When a Ba substitutional on Zr (BaZr) in m-ZrO2 is calculated with DD-RSH-CAM (remark: the carriers may be the host's own; a charge may not be stable), the highest thermodynamically stable charge state is 2 e.